DFT results

barium bismuth iodide (Ba4BiI5) in Immm (+1.12% shear strain between [010] and [001]) was studied in r²SCAN, where its hole mass (harmonic mean over directions) equals 0.669 m_e, its energy relative to the unstrained cell equals 0.066 meV/atom and its shear stress equals 0.040 GPa. Within r2SCAN+D3(BJ), tin platinum selenide (SnPt2Se6) in C2/m (-0.5% uniaxial strain along [010]) is found to have a hole mass (harmonic mean over directions) of 0.484 m_e, an energy relative to the unstrained cell of 0.232 meV/atom and a uniaxial stress, positive in tension of -0.619 GPa. Within GGA-PBEsol, PbB2HfO6 in R-3 is found to have a hole mass (harmonic mean over directions) of 1.606 m_e, a shear modulus (Hill average) of 48.30 GPa, a Young's modulus (Hill average) of 127.2 GPa, an elastic constant C11 of 259.5 GPa and an elastic constant C12 of 91.31 GPa. C4H12Si in Pnma was studied in DFT-LDA, where its hole mass (harmonic mean over directions) equals 2.018 m_e. AlB4N5 in I-4 was studied in TASK, where its hole mass (harmonic mean over directions) equals 0.559 m_e. sodium lithium scandium sulfide (NaLiSc2S4) in P3m1 (-1.5% biaxial strain in the (0001) plane) was studied in r²SCAN, where its hole mass (harmonic mean over directions) equals 0.527 m_e, its energy relative to the unstrained cell equals 4.357 meV/atom and its mean in-plane stress, positive in tension equals -2.425 GPa. Within mBJ, BeSiSb2 in Aem2 is found to have a hole mass (harmonic mean over directions) of 0.225 m_e. Within r2SCAN+rVV10, CH8N4O4S in P-1 (remark: doubtful) is found to have a hole mass (harmonic mean over directions) of 4.533 m_e. BeMnO2 in I-42d was studied in GGA-PBEsol (remark: not the ground state; doubtful), where its hole mass (harmonic mean over directions) equals 2.621 m_e. brookite TiO2 in Pbca (+2.25% shear strain between [010] and [001]) was studied in GGA-PBEsol, where its hole mass (harmonic mean over directions) equals 1.478 m_e, its energy relative to the unstrained cell equals 1.451 meV/atom and its shear stress equals 1.937 GPa. As measured, unstrained TiO2 (anatase, I41/amd) has a hole mass of 0.8 m_e (298 K). GeH3BCl5PSi in P21/m (at 1 GPa) was studied in r2SCAN-L (remark: doubtful), where its hole mass (harmonic mean over directions) equals 1.932 m_e. Within DFT-LDA, potassium barium bismuth oxide (KBa2BiO5) in Immm (-1.5% biaxial strain in the (010) plane) (remark: doubtful) is found to have a hole mass (harmonic mean over directions) of 1.715 m_e.